crystal; case; functional; remark; result
solid Ca(C11H21N2)2 (C11H21N2 has SMILES CC(=CC(C)=NC(C)C)[N-]C(C)C); molecular crystal, space group C2/c, Z = 6 in the primitive cell; PBE0-D4//rev-vdW-DF2; the same calculation in rev-vdW-DF2 missed its lab check on differences between like compounds; "static sublimation energy (no vibrations) 123.9 kJ/mol; sublimation enthalpy at 298 K (estimated as the static energy minus 2RT) 119.0 kJ/mol; D4 dispersion part of the static sublimation energy 148.1 kJ/mol"
solid Gd(thd)3(bipy); hypothetical molecular crystal isostructural with its dysprosium counterpart, space group P1̄, 2 formula units per primitive cell; r²SCAN+rVV10//rev-vdW-DF2; the same calculation in rev-vdW-DF2 missed its lab check on differences between like compounds; "static sublimation energy (no vibrations) 217.3 kJ/mol; sublimation enthalpy at 298 K 213.0 kJ/mol"
the sublimation 1/2 Ga2(C12H27O4Si)2(Me)4(s) → GaC14H33O4Si(g) (C12H27O4Si has SMILES CC(C)(C)O[Si]([O-])(OC(C)(C)C)OC(C)(C)C); molecular crystal, space group Pnn2, 2 formula units per primitive cell, hypothetical packing copied from the Al analogue; rev-vdW-DF2; "this method missed its lab check on differences between like compounds; this functional's sublimation energies depend on the pseudopotentials"; "static sublimation energy (no vibrations) 152.4 kJ/mol; sublimation enthalpy at 298 K (estimated as the static energy minus 2RT) 147.5 kJ/mol"
solid Lu(C10H10F7O2)3(phen) (C10H10F7O2 has SMILES CC(C)(C)C(=O)C=C([O-])C(F)(F)C(F)(F)C(F)(F)F); hypothetical molecular crystal isostructural with its dysprosium counterpart, space group P21/c, 4 formula units per primitive cell; PBE0-D4//rev-vdW-DF2; the same calculation in rev-vdW-DF2 missed its lab check on differences between like compounds; "static sublimation energy (no vibrations) 161.4 kJ/mol; sublimation enthalpy at 298 K (estimated as the static energy minus 2RT) 156.5 kJ/mol; D4 dispersion part of the static sublimation energy 191.3 kJ/mol"
solid Li4Rb4(OtBu)8; molecular crystal, P21, Z = 2 (primitive cell); rev-vdW-DF2; "this method missed its lab check on differences between like compounds; this functional's sublimation energies depend on the pseudopotentials"; "static sublimation energy (no vibrations) 170.8 kJ/mol; sublimation enthalpy at 298 K (estimated as the static energy minus 2RT) 165.9 kJ/mol; energy to separate the crystal into unrelaxed molecules 181.5 kJ/mol; energy change of a free molecule on relaxing from its shape in the crystal -10.7 kJ/mol"
sublimation 1/3 Ag3(C10H10F7N2)3(s) → AgC10F7H10N2(g) (C10H10F7N2 has SMILES CC(C)(C)c1cc(C(F)(F)C(F)(F)C(F)(F)F)n[n-]1); molecular solid, space group P21/c, 4 f.u. per primitive cell, ordered approximation to the disordered crystal; r²SCAN-D4//rev-vdW-DF2; the same calculation in rev-vdW-DF2 missed its lab check on differences between like compounds; "static sublimation energy (no vibrations) 285.6 kJ/mol; sublimation enthalpy at 298 K (estimated as the static energy minus 2RT) 280.7 kJ/mol"
solid Hf(C11H23N2)(C5Me5)(Me)2 (C11H23N2 has SMILES CCN=C([N-]C(C)(C)C)C(C)(C)C); molecular crystal, space group P21/c, 4 formula units per primitive cell, hypothetical packing copied from the Zr analogue, an ordered model of a disordered crystal; PBE0-D4//rev-vdW-DF2; the same calculation in rev-vdW-DF2 missed its lab check on differences between like compounds; "static sublimation energy (no vibrations) 108.0 kJ/mol; sublimation enthalpy at 298 K (estimated as the static energy minus 2RT) 103.0 kJ/mol; D4 dispersion part of the static sublimation energy 125.1 kJ/mol"
the sublimation Hf2(C7H17N2O)2(OEt)6(s) → Hf2(C7H17N2O)2(OEt)6(g) (C7H17N2O has SMILES CN(C)CC([O-])CN(C)C); molecular crystal, space group P-1, 2 formula units per primitive cell, hypothetical packing copied from the Ti analogue, an ordered model of a disordered crystal; r²SCAN+rVV10//rev-vdW-DF2; the same calculation in rev-vdW-DF2 missed its lab check on differences between like compounds; "static sublimation energy (no vibrations) 205.6 kJ/mol; sublimation enthalpy at 298 K (estimated as the static energy minus 2RT) 200.7 kJ/mol"
solid Cd(C12H28NP2Te2)2 (C12H28NP2Te2 has SMILES CC(C)P(=[Te])(N=P([Te-])(C(C)C)C(C)C)C(C)C); molecular crystal, space group P-1, 4 formula units per primitive cell; r²SCAN-D4//rev-vdW-DF2; the same calculation in rev-vdW-DF2 missed its lab check on differences between like compounds; "static sublimation energy (no vibrations) 189.7 kJ/mol; sublimation enthalpy at 298 K (estimated as the static energy minus 2RT) 184.7 kJ/mol; D4 dispersion part of the static sublimation energy 129.4 kJ/mol"
solid W(C8H10O2)(CO)3 (C8H10O2 has SMILES COc1cccc(OC)c1); molecular crystal, D₂ₕ¹⁶ (Pnma), Z = 8, hypothetical, built from the Cr analogue's crystal structure with Cr swapped out; r²SCAN-D4//rev-vdW-DF2; the same calculation in rev-vdW-DF2 missed its lab check on differences between like compounds; "static sublimation energy (no vibrations) 128.4 kJ/mol; sublimation enthalpy at 298 K (estimated as the static energy minus 2RT) 123.5 kJ/mol; D4 dispersion part of the static sublimation energy 60.1 kJ/mol"
solid C3H12BN (SMILES [BH3-][NH2+]CCC); molecular crystal, space group P21/c, Z = 4 in the primitive cell; r²SCAN-D4//rev-vdW-DF2; the same calculation in rev-vdW-DF2 missed its lab check on differences between like compounds; "static sublimation energy (no vibrations) 92.3 kJ/mol; sublimation enthalpy at 298 K 87.6 kJ/mol; D4 dispersion part of the static sublimation energy 26.5 kJ/mol"
solid Ru(C11H19Si)2 (C11H19Si has SMILES CC1(C)C=C[C-]([Si](C)(C)C)C=C1); hypothetical molecular crystal isostructural with its iron counterpart, space group P21/c, 8 formula units per primitive cell; PBE0-D4//rev-vdW-DF2; the same calculation in rev-vdW-DF2 missed its lab check on differences between like compounds; "static sublimation energy (no vibrations) 100.4 kJ/mol; sublimation enthalpy at 298 K (estimated as the static energy minus 2RT) 95.4 kJ/mol; D4 dispersion part of the static sublimation energy 129.7 kJ/mol"
solid Y(thd)3(C7H10N2) (C7H10N2 has SMILES CN(C)c1ccncc1); molecular crystal, space group P21, Z = 2 per primitive cell, hypothetical packing taken from the Tb analogue; r²SCAN+rVV10//rev-vdW-DF2; the same calculation in rev-vdW-DF2 missed its lab check on differences between like compounds; "static sublimation energy (no vibrations) 222.1 kJ/mol; sublimation enthalpy at 298 K (estimated as the static energy minus 2RT) 217.2 kJ/mol"
solid Y(C10H10F7O2)3(bipy) (C10H10F7O2 has SMILES CC(C)(C)C(=O)C=C([O-])C(F)(F)C(F)(F)C(F)(F)F); molecular crystal, space group P21/c, 4 formula units per primitive cell, hypothetical packing copied from the Dy analogue; rev-vdW-DF2; "this method missed its lab check on differences between like compounds; this functional's sublimation energies depend on the pseudopotentials"; "static sublimation energy (no vibrations) 193.0 kJ/mol; sublimation enthalpy at 298 K (estimated as the static energy minus 2RT) 188.0 kJ/mol; energy to separate the crystal into unrelaxed molecules 214.7 kJ/mol; energy change of a free molecule on relaxing from its shape in the crystal -21.8 kJ/mol"
solid Fe(C16H23Si)2 (C16H23Si has SMILES CC(C)(C)c1c[c-]([Si](C)(C)C)c2ccccc12); molecular solid, space group P21/c, 4 f.u. per primitive cell, ordered approximation to the disordered crystal; r²SCAN-D4//rev-vdW-DF2; the same calculation in rev-vdW-DF2 missed its lab check on differences between like compounds; "static sublimation energy (no vibrations) 137.3 kJ/mol; sublimation enthalpy at 298 K (estimated as the static energy minus 2RT) 132.4 kJ/mol; D4 dispersion part of the static sublimation energy 103.9 kJ/mol"
solid Pb(C12H28NP2Se2)2 (C12H28NP2Se2 has SMILES CC(C)P(=[Se])(N=P([Se-])(C(C)C)C(C)C)C(C)C); molecular crystal, space group C2/c, Z = 4 in the primitive cell; PBE0-D4//rev-vdW-DF2; the same calculation in rev-vdW-DF2 missed its lab check on differences between like compounds; "static sublimation energy (no vibrations) 201.1 kJ/mol; sublimation enthalpy at 298 K (estimated as the static energy minus 2RT) 196.2 kJ/mol; D4 dispersion part of the static sublimation energy 215.5 kJ/mol"